{"compound": "TiCuSb", "space_group": "I4/mmm", "system": "neutral Cu interstitial, 30-atom cell", "method": "BEEF-vdW", "DOS near E_F (about ±0.4 eV) [states/eV per atom]": 0.670}